## Sr₃SbO₆ (R3̄), Ba_Sr (site 1 of 2), site fraction 1/12
HSE06 results
remark: doubtful: the average over energy may be far from the value at the Fermi level itself, and can even change the other way
density of states within about 0.4 eV of the Fermi energy: 0.549 states/eV per atom